DFT results

| Formula | Space group | System | Method | Remark | Result |
|---|---|---|---|---|---|
| B2S2Te | I41md | at 3 GPa | PBE | - | lowest Γ-point phonon frequency excluding acoustic modes (imaginary reported as negative) 95.79 cm⁻¹; mean electronic dielectric constant ε∞ 8.701; long-wavelength refractive index n∞ averaged over polarisation directions 2.950 |
| Si3C2Ge | P3m1 | - | MACE-MPA-0 (machine-learned potential) | - | lowest Γ-point phonon frequency excluding acoustic modes (imaginary reported as negative) 41.44 cm⁻¹ |
| TiV2NbO8 | Cmmm | - | PET-OMat-S (machine-learned potential) | - | lowest Γ-point phonon frequency excluding acoustic modes (imaginary reported as negative) -942.4 cm⁻¹ |
| Hf2NS | Pmm2 | - | MACE-MPA-0 (machine-learned potential) | - | lowest Γ-point phonon frequency excluding acoustic modes (imaginary reported as negative) 93.12 cm⁻¹ |
| ZrI4 | P-43m | - | rev-vdW-DF2 | - | lowest Γ-point phonon frequency excluding acoustic modes (imaginary reported as negative) 37.02 cm⁻¹ |
| TiSiC2 | P3m1 | +0.8% biaxial strain in the (11-20) plane | PBEsol | - | lowest Γ-point phonon frequency excluding acoustic modes (imaginary reported as negative) 197.3 cm⁻¹ |
| Ga5AlSb6 | P31m | - | LDA | - | lowest Γ-point phonon frequency excluding acoustic modes (imaginary reported as negative) 38.86 cm⁻¹ |
| Hg2TeS | P-4m2 | - | PBE | - | lowest Γ-point phonon frequency excluding acoustic modes (imaginary reported as negative) 17.59 cm⁻¹ |
| lonsdaleite Ge | - | +1.2% biaxial strain in the (0001) plane | PBEsol | - | lowest Γ-point phonon frequency excluding acoustic modes (imaginary reported as negative) 50.73 cm⁻¹ |
| CoNiSi | F-43m | - | PET-OMat-S (machine-learned potential) | - | lowest Γ-point phonon frequency excluding acoustic modes (imaginary reported as negative) 232.9 cm⁻¹ |
| Ga2TeSe | R3m | - | PET-OMAD-S+D3(BJ) (machine-learned potential) | - | lowest Γ-point phonon frequency excluding acoustic modes (imaginary reported as negative) 48.58 cm⁻¹ |
| CuPt-ordered GaAlAs2 | - | -3% uniaxial strain along [0001] | GFN1-xTB (tight binding) | - | lowest Γ-point phonon frequency excluding acoustic modes (imaginary reported as negative) 39.28 cm⁻¹ |
| Mg4HfN4 | P-43m | - | TPSS | - | lowest Γ-point phonon frequency excluding acoustic modes (imaginary reported as negative) 196.5 cm⁻¹ |
| Ge6SSe2Te3 | C2/m | - | PET-OMat-S (machine-learned potential) | - | lowest Γ-point phonon frequency excluding acoustic modes (imaginary reported as negative) -110.3 cm⁻¹ |
| cubic perovskite LaAlO3 | - | - | LDA | - | lowest Γ-point phonon frequency excluding acoustic modes (imaginary reported as negative) 162.2 cm⁻¹ |
| Co4GeSi3 | R3 | +0.5% uniaxial strain along [0001] | MACE-MPA-0 (machine-learned potential) | - | lowest Γ-point phonon frequency excluding acoustic modes (imaginary reported as negative) 162.7 cm⁻¹ |
| Mg2Co | P6222 | - | MACE-MPA-0 (machine-learned potential) | - | lowest Γ-point phonon frequency excluding acoustic modes (imaginary reported as negative) 18.31 cm⁻¹ |
| MoW3Si8 | C2/m | - | MACE-MPA-0 (machine-learned potential) | - | lowest Γ-point phonon frequency excluding acoustic modes (imaginary reported as negative) 104.5 cm⁻¹ |
| LaAl4 | I4/mmm | - | PBEsol | - | lowest Γ-point phonon frequency excluding acoustic modes (imaginary reported as negative) 117.0 cm⁻¹ |
| CuAu-ordered GaAlN2 | - | - | PET-OMat-S (machine-learned potential) | - | lowest Γ-point phonon frequency excluding acoustic modes (imaginary reported as negative) 250.8 cm⁻¹ |
| Al4P2AsSb | R3m | - | GFN1-xTB (tight binding) | - | lowest Γ-point phonon frequency excluding acoustic modes (imaginary reported as negative) 15.22 cm⁻¹ |
| CdGeCS | Pmm2 | - | PBE | - | lowest Γ-point phonon frequency excluding acoustic modes (imaginary reported as negative) 94.93 cm⁻¹ |
| BaAlGeH | P3m1 | on the lattice of SrAlGeH | PBEsol | - | lowest Γ-point phonon frequency excluding acoustic modes (imaginary reported as negative) 122.6 cm⁻¹ |
| CaTaTe3 | P63/mmc | - | PET-OMat-S (machine-learned potential) | - | lowest Γ-point phonon frequency excluding acoustic modes (imaginary reported as negative) -117.0 cm⁻¹ |
| In3Ga2N5 | R3m | - | PET-OMAD-S (machine-learned potential) | - | lowest Γ-point phonon frequency excluding acoustic modes (imaginary reported as negative) 54.77 cm⁻¹ |
| Al4PAs2Sb | P3m1 | - | MACE-MPA-0+D3(BJ) (machine-learned potential) | - | lowest Γ-point phonon frequency excluding acoustic modes (imaginary reported as negative) 52.92 cm⁻¹ |
| LiCuBr2 | P-4m2 | +0.75% biaxial strain in the (001) plane | PBE+D3(BJ) | - | lowest Γ-point phonon frequency excluding acoustic modes (imaginary reported as negative) 74.01 cm⁻¹; mean electronic dielectric constant ε∞ 4.093; long-wavelength refractive index n∞ averaged over polarisation directions 2.023 |
| AuGaTe2 | C2/m | - | PET-MAD-S 1.6 (machine-learned potential) | doubtful: it relaxed to a cell whose proportions differ from the given one's by over 8% | lowest Γ-point phonon frequency excluding acoustic modes (imaginary reported as negative) 42.90 cm⁻¹ |
| h-BN | P63/mmc | -0.8% uniaxial strain along [11-20] | GFN1-xTB (tight binding) | - | lowest Γ-point phonon frequency excluding acoustic modes (imaginary reported as negative) 18.26 cm⁻¹ |
| Li2GaAlO4 | P-3m1 | - | MACE-MPA-0 (machine-learned potential) | - | lowest Γ-point phonon frequency excluding acoustic modes (imaginary reported as negative) -207.4 cm⁻¹ |
| anatase (TiO2) | - | -1% biaxial strain in the (001) plane | LDA | - | lowest Γ-point phonon frequency excluding acoustic modes (imaginary reported as negative) 147.9 cm⁻¹ |
| La4N2Se3 | Pnnm | - | MACE-MPA-0+D3(BJ) (machine-learned potential) | doubtful: it relaxed to a cell whose proportions differ from the given one's by over 8% | lowest Γ-point phonon frequency excluding acoustic modes (imaginary reported as negative) 27.43 cm⁻¹ |